[HSE06] orthorhombic ordered Rb0.5Li0.5CuCl2 [I222, orthorhombic]: computed minimum vertical gap between the valence and conduction bands = 4.67 eV, computed Eg (with SOC) = 3.73 eV
[r²SCAN] tetragonal OSrTi [P4/nmm, tetragonal]: net spin moment = 0.00 Bohr magnetons per atom
[r2SCAN+U] Cr5Nb2W2O18 [P42nm]: shear modulus G = 110 GPa, Young's modulus E = 285 GPa
[r²SCAN] rhombohedral CMgN4W3 [R3m, rhombohedral]: net spin moment = 0.00 Bohr magnetons per atom
[r²SCAN] cubic AlSbTi6 [Pm-3, cubic]: formation energy per atom = -0.34 eV per atom
[r²SCAN] orthorhombic BiMn2Sn [Pnma, orthorhombic]: magnetic anisotropy field μ₀H_K calculated self-consistently with r²SCAN = 12.3 T, magnetic hardness parameter κ (self-consistent r2SCAN) = 2.58, theoretical maximum BH product from self-consistent r2SCAN calculations = 171 kJ/m³, r²SCAN-calculated μ_0M_s = 0.93 T
[r2SCAN+rVV10] trigonal B18Cl32Co3N18Ni4V9 [P3m1, trigonal]: incompressibility = 54 GPa
[r²SCAN] monoclinic Be2InN5Si2 [P21, monoclinic]: computed minimum vertical gap between the valence and conduction bands = 0.58 eV
[r²SCAN] orthorhombic GeO5Ru2 [Pmn21, orthorhombic]: crystallographic density Dx = 7.19 g/cm³, ΔE vs. competing phases = 58 meV per atom, cohesive energy per atom = 5.13 eV per atom, total DOS at the Fermi energy = 0.38 per eV per atom
[r²SCAN] Zr2MoReN4 [Pmn21]: crystallographic density Dx = 9.86 g/cm³, cohesive energy per atom = 6.56 eV per atom, total DOS at the Fermi energy = 0.299 per eV per atom
[r2SCAN+U] rhombohedral FeInO5Pt [R3m, rhombohedral]: cell volume per atom = 11.9 Å^3/atom
[r2SCAN+rVV10] orthorhombic copper(I) phosphide [Cmcm, orthorhombic]: computed electronic band gap = 0.00 eV